{"formula": "bare W(110) vs. amorphous Si3N4, NH2 and NH densities 4.3 and 4.3 nm⁻²", "case": "initial uptake of tetrakis(ethylmethylamido)hafnium after the inhibitor aniline (100 Pa; a layer with a one-molecule gap in each cell wherever it stays), p_precursor = 10 Pa", "xc": "transition-state theory on r2SCAN+rVV10 (no better than guessing on published processes)", "remark": "this method missed its lab check on sticking probabilities; first steps on ideal surfaces, not a film's selectivity; one patch of a glass that a learned potential made; the slab has a lower form; this approach missed its lab check on selectivity; uptake on W(110) may be too high", "log10 of the relative uptake rate on W(110) versus Si3N4 at 150 °C": 0.3, "log10 of the relative uptake rate on W(110) versus Si3N4 at 250 °C": 1.7, "log10 of the relative uptake rate on W(110) versus Si3N4 at 350 °C": 2.8}